Simulation summary

SiH3N(C(CH3)(NCH(CH3)2))(CH(CH3)2)* → iPr-amd* + SiH3* on the Co/Si-terminated CoSi2(110) surface, iPr-amd: N,N'-diisopropylacetamidinate | harmonic transition-state theory on r²SCAN+rVV10//rev-vdW-DF2 (remark: the same calculation in rev-vdW-DF2 missed its lab check on barriers; the path may rise further; it probably has a faster way to split; only an estimate, as no saddle converged) | log10 of the backward rate constant in site⁻¹ s⁻¹ at 300 °C and unit coverages -4.6 | log10 γ at 300 °C, γ = reaction probability per gas-surface collision -0.2
RhCl(CO)2* + Si* → Rh(CO)2* + SiCl* on Rh(111) | harmonic transition-state theory on optB88-vdW//rev-vdW-DF2 (remark: the same calculation in rev-vdW-DF2 missed its lab check on barriers; a ligand is bound by another atom than usual) | log10 of the backward rate constant in site⁻¹ s⁻¹ at 300 °C and unit coverages 7.0